At the vdW-DF-cx level, Ga<sub>3</sub>PAs<sub>2</sub>(100) [No. 5] (11.8 Å film) shows an electron affinity of 3.94 eV.
According to r2SCAN+D3(BJ), a 2D sheet of AlPSe<sub>3</sub> [No. 146] (2 layers) (remark: doubtful) has an electron affinity of 3.76 eV.
According to HSE06+D3(BJ), a 2D sheet of lanthanum iodide [No. 63] (3 layers) has an electron affinity of 3.76 eV.
According to r2SCAN+D3(BJ), a 2D sheet of silicon monotelluride [No. 5] (2 layers) has an electron affinity of 3.66 eV.
According to SCAN+rVV10, a 2D sheet of ZrSe<sub>2</sub>Br<sub>2</sub> [No. 2] (2 layers) has an electron affinity of 4.45 eV.
At the HSE06 level, ordered In<sub>0.5</sub>Ga<sub>0.5</sub>P<sub>0.75</sub>As<sub>0.25</sub>(11-20) [No. 156] (10.1 Å film) shows an electron affinity of 3.59 eV.
At the TASK level, a (110) surface slab of CV<sub>2</sub> (about 7 Å thick) shows an electron affinity of 2.23 eV.
According to HISS+SOC, AlGa<sub>3</sub>Sc<sub>2</sub>N<sub>6</sub>(100) [No. 12] (13.6 Å film) has an electron affinity of 2.34 eV.
At the r2SCAN+rVV10 level, CoPTe(001) [No. 198] (11.5 Å film) shows an electron affinity of 4.70 eV.
According to HSE06+D3, a 2D sheet of ordered SnS<sub>0.5</sub>Se<sub>1.5</sub> [No. 2] (1 layer) has an electron affinity of 5.03 eV.
At the HISS level, scheelite-type scandium vanadate(001) (13.2 Å film) shows an electron affinity of 4.80 eV.
According to r²SCAN, the (100) surface of Sr2CeO4 [Pbam] (12.1 Å film) has an electron affinity of 2.90 eV.
At the PBEsol level, AlHgSCl(11-20) [No. 156] (3.6 Å film) shows an electron affinity of 2.96 eV.
According to PBEsol, IrBaSbO<sub>6</sub>(11-20) [No. 149] (5.3 Å film) has an electron affinity of 4.70 eV.
At the HSE12s level, Zn<sub>4</sub>O<sub>3</sub>S(100) [No. 121] (9.6 Å film) shows an electron affinity of 3.90 eV.
At the r²SCAN level, Zn<sub>2</sub>SiF<sub>8</sub>(001) [No. 12] (8.5 Å film) shows an electron affinity of 3.31 eV.
At the HSE06 level, lead titanate(010) [No. 12] (7.6 Å film) shows an electron affinity of 2.07 eV.
At the mBEEF level, AlInTe<sub>3</sub>(001) [No. 14] (11.1 Å film) shows an electron affinity of 4.38 eV.
According to r²SCAN, orthorhombic bismuth manganite(100) (11.2 Å film) has an electron affinity of 4.72 eV.
According to HSE03, a 2D sheet of YTeBr [No. 59] (1 layer) has an electron affinity of 3.88 eV.
At the PBEsol level, TlCsF<sub>2</sub>(001) [No. 12] (16.2 Å film) shows an electron affinity of 1.90 eV.
According to LDA, Ca<sub>4</sub>O<sub>3</sub>F<sub>2</sub>(001) [No. 12] (14.3 Å film) has an electron affinity of 1.63 eV.
According to r²SCAN, a (11-20) surface slab of V<sub>3</sub>PO<sub>7</sub> (about 8 Å thick (on the ordered crystal's own axes)) has an electron affinity of 4.14 eV.
According to rVV10, a sheet of Sb6SeTe8 [C2/m] (1 layer) has an electron affinity of 4.59 eV.
At the r²SCAN level, Fr<sub>2</sub>Se<sub>3</sub>(110) [No. 36] (6.5 Å film) shows an electron affinity of 2.15 eV.
At the HSE06 level, the (010) surface of MgPb3S3Se [Cm] (6.1 Å film) shows an electron affinity of 3.83 eV.
According to HISS, a 2D sheet of Sn<sub>3</sub>S<sub>5</sub>Se (remark: doubtful) has an electron affinity of 4.96 eV.
At the LAK level, Zn<sub>2</sub>MgS<sub>3</sub>(100) [No. 36] (5.8 Å film) shows an electron affinity of 3.19 eV.
According to r2SCAN+rVV10, a 2D sheet of ordered In<sub>0.5</sub>Ga<sub>0.5</sub>S<sub>0.5</sub>Te<sub>0.5</sub> [No. 164] (1 layer) (remark: doubtful) has an electron affinity of 4.81 eV.
According to HSE06, CoZrGe(010) [No. 62] (3.9 Å film) (remark: doubtful) has an electron affinity of 4.14 eV.
At the r²SCAN level, lithium niobite(11-20) [No. 160] (8.7 Å film) shows an electron affinity of 2.67 eV.
At the rVV10 level, a sheet of W2Mo3S9Se (remark: doubtful) shows an electron affinity of 4.14 eV.